formula  theory  energy referenced to the starting point [eV]
Si: silicon with 1 P added and 3 Si removed, in charge state +1, structure 12452d  Ours   (PBEsol)  -0.46
HfO2: polar orthorhombic HfO2 with 1 Si, 1 Y and 1 H added, and 2 Hf removed, structure 398786  r2SCAN  -0.10